Simulation summary

r²SCAN predicts that Al₃TiSc₅ (P6₃/mcm, no. 193) (remark: metallic, and in good metals electrons carry most of the heat) has a Pugh's ductility index (B/G) of 1.48, a P-wave velocity VP of 6.78 km s⁻¹, a shear sound velocity of 4.04 km s⁻¹, an average elastic wave velocity vm of 4.47 km s⁻¹, a characteristic Debye temperature Θ of 486 K and a minimum phonon thermal conductivity of 1.1 W/m-K. r²SCAN gives Y2Ni6Ga (C2/m) a density of states at the Fermi energy of 0.53 per eV per atom. r2SCAN+rVV10 gives C9H14N2O2 (P-1) an energy above the convex hull of 102 meV atom⁻¹, an E_coh of 4.64 eV/atom and a calculated density of 1.40 g/cm^3. r2SCAN+rVV10 predicts that KHIBr (Pm, no. 6) has a volume per atom of 37 Å^3/atom. r²SCAN predicts that In₅Mg₇ (C2/m, no. 12) has an In 5s partial density of states at the Fermi level per eV per In atom of 0.12 and an In 5p partial density of states at the Fermi level per eV per In atom of 0.44. r²SCAN predicts that Na2CrF8 (C2/m) has a Cr–F nearest-neighbor distance of 1.73 angstrom, a nearest-neighbour F–F distance of 1.99 angstrom and a Na–F nearest-neighbor distance of 2.27 angstrom. r²SCAN predicts that Y2CuZn (P4/mmm) has an Y 4d partial density of states at the Fermi level per eV per Y atom of 0.89, a Cu 3d partial density of states at the Fermi level per eV per Cu atom of 0.12 and a Zn 3d partial density of states at the Fermi level per eV per Zn atom of 0.012. r²SCAN gives Mn₂₃C₆ (Fm3̄m, no. 225) an absorption cross section per unit volume of a small sphere in water from 400 to 700 nm of 11 μm²/μm³ and an absorption cross section per unit volume of a small sphere in water from 700 to 1350 nm of 3.7 μm²/μm³. r²SCAN gives CuNi₃C (Pm3̄m, no. 221) an unscreened Drude plasma energy of 3.41 eV, a ħω of the lowest plasmon of 16.37 eV, a −ε′/ε″ (633 nm) of 0.06, a solar absorptance αs (opaque) of 40 %, a luminous transmittance T_lum for a 10 nm thin film of 28 % and an avg. Im ε_inter for λ from 800 to 2500 nm of 48. r2SCAN+rVV10 gives TiAgPS₅ (P1̄, no. 2) an average volume of silver atoms by Bader partitioning of 20.7 Å3, an average volume of titanium atoms by Bader partitioning of 9.0 Å3, an average volume of phosphorus atoms by Bader partitioning of 9.8 Å3 and an average volume of sulfur atoms by Bader partitioning of 27.6 Å3. r²SCAN gives AlRuNiCr (F4̄3m, no. 216) a Cr 3d electron count per atom (filled states) of 5.0, a band center ε_3d − EF of occupied Cr states of -2.32 eV, a Ni 3d electron count per atom (filled states) of 8.8, a band center ε_3d − EF of occupied Ni states of -2.63 eV, a Ru 4d electron count per atom (filled states) of 7.5 and a band center ε_4d − EF of occupied Ru states of -3.00 eV. r2SCAN+rVV10 gives UKS₂ (R3̄m, no. 166) a solar absorptance αs (opaque) of 79 %, a luminous transmittance T_lum for a 10 nm thin film of 91 %, a width of the photon-energy range with hyperbolic dispersion of 0.00 eV and an avg. Im ε_inter for λ from 800 to 2500 nm of 5.9.